r2SCAN run on amorphous form of InGaZnO4, In atom (bonded to 6 O; to 5 O without the defect; 3.15 Å from the defect) at interstitial H (charge +1; as a hydroxyl; nearest metals Zn at 2.3 Å, Zn at 2.3 Å, Zn at 2.6 Å, Zn at 2.6 Å and In at 2.8 Å) (remark: not checked against measurements; a learned potential made the glass; without the cell's charged background, about 0.2 eV higher per unit of positive charge; with the core hole its sign may differ) finished: initial-state In 1s binding energy relative to the average for indium in the defect-free film = 0.51 eV, defect-induced initial-state shift in the In 1s binding energy of the same atom = 0.13 eV